{"formula": "Sr2Pd12P7", "sg": "P-3", "xc": "r2SCAN", "nearest neighbours (Pd–P) [Å]": 2.35, "nearest neighbours (Sr–P) [Å]": 3.12}
{"formula": "YbBO2(OH)", "sg": "P21/c", "xc": "r2SCAN", "colour CIELAB (L*)": 39, "colour CIELAB (a*)": -2, "colour CIELAB (b*)": 8, "colour CIELAB (C*)": 8}
{"formula": "Y12Pd6Bi", "sg": "Im-3", "xc": "r2SCAN", "plasma frequency [eV]": 1.58, "rms Fermi velocity [×10⁵ m/s]": 2.33, "resistivity times mean free path [×10⁻¹⁶ Ω m²]": 48.6}
{"formula": "tetragonal NbF4", "sg": "I4/mmm, tetragonal", "xc": "r²SCAN+rVV10", "gap slope with pressure [meV/GPa]": -64.3, "computed gap slope with log volume [eV]": 2.34, "computed least direct gap slope with log volume [eV]": 1.68, "log moment slope with log volume": 0.19, "hydrostatic bulk modulus [GPa]": 36.4}
{"formula": "Hf4RhZn", "sg": "P4/mmm", "xc": "r2SCAN", "resistivity times mean free path along worst axis [×10⁻¹⁶ Ω m²]": 24.4}
{"formula": "orthorhombic WMo3Cr4", "sg": "Pmmm, orthorhombic", "xc": "r2SCAN", "colour CIELAB (L*)": 82, "colour CIELAB (a*)": -2, "colour CIELAB (b*)": 2, "colour CIELAB (C*)": 3}
{"formula": "tetragonal YCo2RuC", "sg": "P4/mmm, tetragonal", "xc": "r2SCAN", "interband ε2 (0.5 eV)": 32, "interband ε2 (0.75 eV)": 23, "interband ε2 (1 eV)": 23, "interband ε2 (1.25 eV)": 25, "interband ε2 (1.5 eV)": 24, "interband ε2 (2 eV)": 21}
{"formula": "tetragonal Ba3LaAg4", "sg": "P4/mmm, tetragonal", "xc": "r2SCAN", "states at the Fermi level per eV per atom of its element (Ba 5d)": 1.27, "states at the Fermi level per eV per atom of its element (La 5d)": 1.26, "states at the Fermi level per eV per atom of its element (La 4f)": 0.15, "states at the Fermi level per eV per atom of its element (Ag 4d)": 0.050}
{"formula": "orthorhombic Nb5Au", "sg": "Cmmm, orthorhombic", "xc": "r2SCAN", "volume [Å³/atom]": 17.8}
{"formula": "Zr3VRu4", "sg": "P4/mmm", "xc": "r2SCAN", "mean Bader charge (Zr) [e]": 1.55, "mean Bader charge (V) [e]": 1.06, "mean Bader charge (Ru) [e]": -1.43}
{"formula": "orthorhombic BiMnGaO5", "sg": "Pbam, orthorhombic", "xc": "r²SCAN+U", "gap slope with pressure [meV/GPa]": 6.6, "computed gap slope with log volume [eV]": -1.14, "computed least direct gap slope with log volume [eV]": -1.17, "log moment slope with log volume": 0.46, "hydrostatic bulk modulus [GPa]": 171}
{"formula": "orthorhombic Ba3Pd3Sn", "sg": "Cmcm, orthorhombic", "xc": "r2SCAN", "absorption of a small sphere in water (400 to 700 nm) [μm²/μm³]": 24, "absorption of a small sphere in water (700 to 1350 nm) [μm²/μm³]": 7.8}
{"formula": "K3IrO5", "sg": "P3121", "xc": "r2SCAN", "electron density of states mass [m_e]": 8.0, "effective density of conduction states at 300 K [per cm³]": 5.7e+20, "distance to the next conduction band of its spin [eV]": 0.00, "hole mass [m_e]": 19, "hole density of states mass [m_e]": 9.8, "effective density of valence states at 300 K [per cm³]": 7.7e+20}
{"formula": "BiSc2MoO8", "sg": "Cmmm", "xc": "r2SCAN", "absorption of a small sphere in water (400 to 700 nm) [μm²/μm³]": 5.7, "absorption of a small sphere in water (700 to 1350 nm) [μm²/μm³]": 8.6}
{"formula": "orthorhombic TlCeCuS3", "sg": "Cmcm, orthorhombic", "xc": "r2SCAN", "field gradient Vzz (Tl) [×10²¹ V/m²]": 3.68, "field gradient's asymmetry (Tl)": 0.56, "field gradient Vzz (Cu) [×10²¹ V/m²]": -0.68, "field gradient's asymmetry (Cu)": 0.40, "quadrupole coupling size (Cu) [MHz]": 3.61, "highest NQR line (Cu) [MHz]": 1.85}
{"formula": "tetragonal MgAu2F12", "sg": "P-4m2, tetragonal", "xc": "r²SCAN+rVV10", "electron mass (in the ab plane) [m_e]": 1.5, "electron mass (along c) [m_e]": 3.7}
{"formula": "orthorhombic NbIr6Zn5", "sg": "Cmmm, orthorhombic", "xc": "r2SCAN", "electrons per atom (filled shells, Nb 4d)": 4.1, "band centre from the Fermi level (filled shells, Nb 4d) [eV]": -3.82, "electrons per atom (filled shells, Ir 5d)": 8.3, "band centre from the Fermi level (filled shells, Ir 5d) [eV]": -2.71, "electrons per atom (filled shells, Zn 3d)": 10, "band centre from the Fermi level (filled shells, Zn 3d) [eV]": -6.99}
{"formula": "orthorhombic La2Zn5Pb", "sg": "Cmcm, orthorhombic", "xc": "r2SCAN", "mean Bader charge (La) [e]": 1.44, "mean Bader charge (Zn) [e]": -0.34, "mean Bader charge (Pb) [e]": -1.19}
{"formula": "Y2MgSn", "sg": "P4/mmm", "xc": "r2SCAN", "volume [Å³/atom]": 26.4}
{"formula": "KLi2SnF8", "sg": "P-1", "case": "119Sn Mössbauer spectrum", "xc": "r2SCAN", "isomer shift against CaSnO3 or SnO2 (Sn) [mm/s]": -0.30, "quadrupole splitting (Sn) [mm/s]": 0.29, "field gradient Vzz (Sn) [×10²¹ V/m²]": -3.27, "field gradient's asymmetry (Sn)": 0.59}
{"formula": "triclinic Zn2V2O7", "sg": "P-1, triclinic", "xc": "r²SCAN shifted to the HSE06 gap", "refractive index at long wavelengths": 2.14, "electronic permittivity": 4.58, "refractive index at 589 nm": 2.23, "birefringence at long wavelengths": 0.115, "birefringence at 589 nm": 0.118, "Abbe number": 17}
{"formula": "rhombohedral K3CeSc3Se8", "sg": "R-3m, rhombohedral", "xc": "r²SCAN+rVV10", "electrons per atom (filled shells, Se 4p)": 4.8, "band centre from the valence band top (filled shells, Se 4p) [eV]": -1.68}
{"formula": "Y8AuSe4S3", "sg": "R-3m", "xc": "r2SCAN", "remark": "metallic, and in good metals electrons carry most of the heat", "bulk over shear modulus": 1.93, "longitudinal sound speed [km/s]": 4.82, "transverse sound speed [km/s]": 2.67, "mean sound speed [km/s]": 2.97, "Debye temperature [K]": 310, "minimum lattice thermal conductivity [W/(m K)]": 0.69}
{"formula": "orthorhombic AgPdSnS4", "sg": "Imma, orthorhombic", "xc": "r2SCAN", "sizes of spin moments (with spin-orbit coupling, Pd) [μB]": 0.15}